Computed values

When SiBr3N(CH3)2 adsorbed on the Si-terminated TiSi(210) surface (b < c < a) is calculated with rev-vdW-DF2, the shortest bond from adsorbate Br to surface Ti is 2.76 Å, the longest C-N bond length within the adsorbate is 1.46 Å, the N-Si bond length within the adsorbate is 1.70 Å and the longest Si-Br bond length within the adsorbate is 2.30 Å. When clean C54-TiSi2(001) with adsorbed HBr (molecularly adsorbed at 0.64 per nm²) is calculated with RPBE (remark: the thin slab distorts; the surface is metastable, as it has a lower form; at best metastable, as a reacted form is lower in r2SCAN+rVV10), the shortest bond from adsorbate Br to surface Ti is 2.89 Å.